Computed values

r²SCAN gives an O atom (bonded to 2 In and 2 Zn; 2.81 Å from the defect) at an O vacancy holding one H (charge -1; as H on metal; the missing O was bonded to 2 In and 1 Zn; nearest metals In at 1.8 Å, In at 1.8 Å, Zn at 2.0 Å, Ga at 3.0 Å and Ga at 3.4 Å) in amorphous phase of InGaZnO4 (3 K/ps quench) (remark: such values missed their lab check; a learned potential made the glass; metals trap two of the electrons, and in HSE06 such forms are almost never as stable as charge +1) a C_Q (e²qQ/h) of ¹⁷O of 1.87 MHz and a quadrupolar asymmetry of 0.86. LAK on r2SCAN geometries gives an O atom (bonded to 1 In and 2 Zn; 2.31 Å from the defect) at interstitial H (charge -1; as a hydroxyl; nearest metals Zn at 2.4 Å, Zn at 2.4 Å, Zn at 2.6 Å, In at 2.6 Å and In at 2.7 Å) in In-Ga-Zn oxide (amorphous, 3:1:2 metal atomic ratio) (remark: such values missed their lab check; a learned potential made the glass; it may ionize in a larger cell; metals trap two of the electrons, and in HSE06 such forms are almost never as stable as charge +1) a C_Q (e²qQ/h) of ¹⁷O of 4.27 MHz.